Crystal, System, Method, Remark, Core-level Pd 3d5/2 binding-energy shift (relative to Pd bonded to 8 C in gaseous PdCp(allyl)) [eV]
gaseous bis(acetylacetonato)palladium (Pd(acac)2), "Pd atom (bonded to 4 O), isolated molecule", PBEsol ΔSCF on r²SCAN+rVV10 geometries, "its lab check passed, but lacked some of these elements; less sure for a transition metal in a compound", -0.11